First-principles data

Formula & Case & Theory & Remark & ¹⁷O quadrupole coupling C_Q (eQV_zz/h) [MHz] & Electric field gradient asymmetry parameter \\
\hline
amorphous oxide of In and Ga in the atomic ratio 1:2 & O atom (bonded to 2 In and 1 Ga; 2.78 Å from the defect) at interstitial H (charge +1; as a hydroxyl; nearest metals Ga at 2.4 Å, In at 2.8 Å, Ga at 2.8 Å, In at 3.0 Å and Ga at 3.1 Å) & r2SCAN meta-GGA & such values missed their lab check; a learned potential made the glass & 5.91 & 0.44 \\